Calculated properties

r²SCAN predicts that LaHfVO5 in Pca21 (no spin) has a calculated minimum direct energy gap of 0.99 eV.